We ran r2SCAN+rVV10 on the reaction Cl* + RuO4 → RuO4Cl* (bound by one of its O in the place of that Cl) on chlorinated monoclinic HfO2(-111), with 2.3 terminal Cl and 6.9 bridging Cl per nm² (1.31 nm² cell) (remark: includes the strain of a crowded layer) and found that its Bader charge of the reacting Hf atom at the transition state is 2.71 e, its Bader charge of the reacting Cl atom at the transition state is -0.49 e, its Bader charge of the reacting Ru atom at the transition state is 2.36 e and its Bader charge of the reacting O atom at the transition state is -0.96 e.

When H2 adsorbed on TiN(111), with a full layer of O in the places of the next N, and H on one O in three, carrying the product of O-H* + Mo(NMe2)4 → O-Mo(NMe2)3* + HNMe2 (0.93 nm² cell, gas at 10 Pa) is calculated with transition-state theory on optB88-vdW//r2SCAN+rVV10 (remark: not checked against measurements; the precursor's own reaction is doubtful), the log10 of the equilibrium fractional coverage by the intact molecule, ignoring reactions (250 °C) is -7.3.